Computed values

[r²SCAN+rVV10] wurtzite-structure Ga₀.₇₅Sc₀.₂₅N with 16.7% of its cation sites occupied by Lu, fully relaxed Ga₂₈Sc₁₂Lu₈N₄₈ supercell, one special quasi-random structure (remark: this method missed its lab check): ε∞ (E ⊥ c) = 5.86, electronic dielectric constant along [0001] = 6.03
[HSE06] wurtzite Al₀.₆₇Sc₀.₃₃N with Ti on 2.08% of the cation sites and C on 2.08% of the anion sites, fully relaxed Al₃₁Sc₁₆TiCN₄₇ supercell, one special quasi-random structure (remark: the same calculation in r2SCAN+rVV10 missed its lab check): ε∞ (E ⊥ c) = 4.87, electronic dielectric constant along [0001] = 5.08
[PBEsol] GaN (wurtzite), Mg content 16.7% and Hf content 16.7% of cation sites, (0001) layer biaxially strained by +2%, one Ga₃₂Mg₈Hf₈N₄₈ quasirandom cell, no configurational averaging (remark: the same calculation in r2SCAN+rVV10 missed its lab check): ε∞ (E ⊥ c) = 6.19, electronic dielectric constant along [0001] = 6.41
[HSE06] wurtzite AlN with In on 4.17% of the cation sites, stress-free, one quasi-random Al46In2N48 cell (remark: the same calculation in r2SCAN+rVV10 missed its lab check): ε∞ (E ⊥ c) = 4.21, electronic dielectric constant along [0001] = 4.39
[r²SCAN] AlN (wurtzite), Mg content 8.33% and Hf content 8.33% of cation sites, (0001) layer biaxially strained by +1%, one Al₄₀Mg₄Hf₄N₄₈ quasirandom cell, no configurational averaging (remark: the same calculation in r2SCAN+rVV10 missed its lab check): ε∞ (E ⊥ c) = 4.49, electronic dielectric constant along [0001] = 4.73
[PBEsol] wurtzite GaN with In on 41.7% of the cation sites, stress-free, one quasi-random Ga28In20N48 cell (remark: the same calculation in r2SCAN+rVV10 missed its lab check): ε∞ (E ⊥ c) = 7.25, electronic dielectric constant along [0001] = 7.48
[r²SCAN+rVV10] wurtzite GaN with Ca on 16.7% of the cation sites and Sn on 16.7% of the cation sites, stress-free, one quasi-random Ga32Ca8Sn8N48 cell (remark: this method missed its lab check): ε∞ (E ⊥ c) = 6.04, electronic dielectric constant along [0001] = 6.19
[PBEsol] wurtzite-structure AlN with 8.33% of its cation sites occupied by In, (0001) layer biaxially strained by -2%, one Al₄₄In₄N₄₈ quasirandom cell, no configurational averaging (remark: the same calculation in r2SCAN+rVV10 missed its lab check): ε∞ (E ⊥ c) = 4.70, electronic dielectric constant along [0001] = 4.99